Computed values

formula; space group; case; functional; remark; average volume per atom [Å³ per atom]
FePt5; P-3m1; -; DFT (PBE); -; 15.1
Hf4Zr4C3N5; Cm; -; DFT (PBEsol); -; 11.9
BaAl2NbO6; R32; -; DFT (PBEsol); -; 10.8
Ti2NbMoS8; C2/m; -; GFN1-xTB (tight binding); -; 17.5
K2MnCoF6; P4/mmm; uniaxially strained by +1.6% along [100]; DFT (PBEsol); not the ground state; 13.8
LiSc2Pt; Fm-3m; -; DFT (PBEsol); -; 17.4
Ti2N2O; Cmc21; uniaxially strained by -3% along [100]; PET-OMat-S (machine-learned potential); -; 16.5
TiCrCSi; R3m; uniaxially strained by -4.5% along [0001]; DFT (PBEsol); -; 11.4